Computed values

We ran DFT-r2SCAN on Ba4SrPa3O12 (space group Im-3m) and found that its N_5d(E_F) of Ba in states/(eV·Ba atom) is 0.14, its N_4d(E_F) of Sr in states/(eV·Sr atom) is 0.003, its N_6d(E_F) of Pa in states/(eV·Pa atom) is 0.004, its N_5f(E_F) of Pa in states/(eV·Pa atom) is 4.17 and its N_2p(E_F) of O in states/(eV·O atom) is 0.003.
We ran r2SCAN+rVV10 on IrSr2Zn (space group R3m, No. 160) and found that its N_4d(E_F) of Sr in states/(eV·Sr atom) is 0.71, its N_5d(E_F) of Ir in states/(eV·Ir atom) is 0.69 and its N_3d(E_F) of Zn in states/(eV·Zn atom) is 0.026.